Computed values

Within hybrid DFT (HSE06), oxygen vacancy in amorphous InGaZnO4 (cooling rate 270 K/ps) (simulation cell of 168 atoms, sample ID 4) (remark: a learned potential made the glass; not checked against measurements; corrected for the glass's own relaxation) is found to have a long-range Em from the lowest-energy site in the +2 charge state of 1.81 eV.